Calculated properties

Zn2SiO4 (zinc silicate) (space group #122)
functional: DFT-r2SCAN
density: 4.67 g cm⁻³
energy relative to competing phases: 16 meV/atom
atomization energy per atom: 4.96 eV per atom
experimental value: Zn2SiO4 (willemite, R-3): density 4 g/cm³ (specific gravity)

AuCu3-type NdPt3
functional: DFT-r2SCAN
density: 16.65 g cm⁻³
energy relative to competing phases: 77 meV/atom
D(E_F): 0.66 per eV per atom

Cs2Na2As (space group #166)
functional: r2SCAN+rVV10
computed E_gap: 0.00 eV

La4RhTe3 (space group #13)
functional: r2SCAN+rVV10
shear elastic modulus: 24 GPa
Young's modulus E: 61 GPa